Computed values

Compound  Case  Theory  Theoretical largest spacing between adjacent energy levels near the Fermi level [eV]  Theoretical occupied-unoccupied gap [eV]  observed
hexagonal gallium(II) sulfide  Bi<sub>S</sub>, 1 in 16  rVV10  0.642  0.000  undoped GaS (P63/mmc): band gap 2.5 eV